DFT results

bare noncrystalline HfO2, reaction C4H9S* → C4H8 + S* + H* at a full inhibitor layer of butanethiol (bound by BuSH → C4H9S* + H*; 0.8 per nm²), simulation cell cross-section 1.19 nm² / optB88-vdW//r2SCAN+rVV10 (remark: r2SCAN+rVV10 missed its lab check on layers' densities and losses; one patch of a glass that a learned potential made) / activation energy: 2.31 eV / heat of reaction at the DFT energy level (ΔE), to adsorbed products: 0.75 eV / ΔE_r (gaseous product desorbed): 1.36 eV / energy cost of desorbing the volatile by-product: 0.62 eV
bare TiN(100), reaction ZrCp(NMe2)3 → Zr(C5H5)(NMe2)2* + NMe2* (ZrCp(NMe2)3 = (cyclopentadienyl)tris(dimethylamido)zirconium), 1.16 nm² cell / optB88-vdW//r2SCAN+rVV10 (remark: r2SCAN+rVV10 missed its lab check on barriers; a higher saddle may lie on the way; a structure isn't fully relaxed; crowded by its periodic images) / surface reaction barrier starting from the adsorbed state: 0.82 eV / transition-state energy relative to the separated reactants: -1.43 eV